Computed values

According to r2SCAN+rVV10, the reaction Si-N + H2S → Si-SH + H-N of one molecule with one Si-N bond in hydrogenated a-SiCN containing 39 atom % H (Si36N22C28H54 supercell) (at one 1.71 Å bond picked for a low transition state, with the attacked Si bonded to 4 N, and the leaving N to 1 H and 2 Si at angles of 112° and 127° to the bond, with the molecule beside it, before it reacts) (remark: the glass is a bond-switching model) has a distance of the departing nitrogen atom from the attacked silicon atom of 1.71 Å, a r(Si_attacked–S_molecule) of 3.89 Å, a separation between the incoming molecule's S and the transferred H of 1.35 Å and a separation between the departing nitrogen and the hydrogen being transferred of 2.28 Å.
At the r2SCAN+rVV10 level, the reaction Si-N + H2O → Si-OH + H-N of one molecule with one Si-N bond in amorphous SiOCN with 11 at.% H (Si40O40N18C10H14 model) (at one 1.75 Å bond picked for a low product, with the attacked Si bonded to 2 O and 2 N, and the leaving N to 3 Si at angles of 125° and 126° to the bond, in the product) (remark: the glass is a bond-switching model) shows a distance of the departing nitrogen atom from the attacked silicon atom of 3.38 Å, a r(Si_attacked–O_molecule) of 1.59 Å, a separation between the incoming molecule's O and the transferred H of 3.26 Å and a separation between the departing nitrogen and the hydrogen being transferred of 1.01 Å.
According to r2SCAN+rVV10, the reaction Si-N + CH3OH → Si-OCH3 + H-N of one molecule with one Si-N bond in hydrogenated amorphous silicon nitride (SiN:H) with 20% H (modelled as Si44N62H26) (at one 1.76 Å bond picked as typical, with the attacked Si bonded to 4 N, and the leaving N to 1 H and 2 Si at angles of 103° and 121° to the bond, with the molecule beside it, before it reacts) (remark: the glass is a bond-switching model; other bonds change too) has a distance of the departing nitrogen atom from the attacked silicon atom of 1.80 Å, a r(Si_attacked–O_molecule) of 4.07 Å, a separation between the incoming molecule's O and the transferred H of 1.05 Å and a separation between the departing nitrogen and the hydrogen being transferred of 1.62 Å.
At the r2SCAN+rVV10 level, the reaction Si-N + H2 → Si-H + H-N of one molecule with one Si-N bond in SiN:H (Si-rich, amorphous, H content 13 at.%, model Si52N56H16) (at one 1.71 Å bond picked as typical, with the attacked Si bonded to 4 N, and the leaving N to 3 Si at angles of 105° and 117° to the bond, with the molecule beside it, before it reacts) (remark: the glass is a bond-switching model) shows a distance of the departing nitrogen atom from the attacked silicon atom of 1.71 Å, a Si(attacked)–H(attacking, from the molecule) distance of 4.25 Å, an interatomic distance between the reacting molecule's attacking H and the migrating H of 0.75 Å and a separation between the departing nitrogen and the hydrogen being transferred of 4.34 Å.
At the r2SCAN+rVV10 level, the reaction Si-N + H2O → Si-OH + H-N of one molecule with one Si-N bond in amorphous Hf2Si2O5N2 network (at one 1.69 Å bond picked as typical, with the attacked Si bonded to 3 O and 1 N, and the leaving N to 2 Si and 1 Hf at angles of 121° and 139° to the bond, with the molecule beside it, before it reacts) (remark: a learned potential made the glass; other bonds change too) shows a distance of the departing nitrogen atom from the attacked silicon atom of 1.68 Å, a r(Si_attacked–O_molecule) of 3.14 Å, a separation between the incoming molecule's O and the transferred H of 0.97 Å and a separation between the departing nitrogen and the hydrogen being transferred of 4.13 Å.
According to r2SCAN+rVV10, the reaction Si-N + NH3 → Si-NH2 + H-N of one molecule with one Si-N bond in amorphous Si4O5N2 network (at one 1.71 Å bond picked as typical, with the attacked Si bonded to 4 N, and the leaving N to 3 Si at angles of 113° and 129° to the bond, with the molecule beside it, before it reacts) (remark: a learned potential made the glass; other bonds change too) has a distance of the departing nitrogen atom from the attacked silicon atom of 1.71 Å, a r(Si_attacked–N_molecule) of 3.19 Å, a separation between the incoming molecule's N and the transferred H of 1.02 Å and a separation between the departing nitrogen and the hydrogen being transferred of 3.49 Å.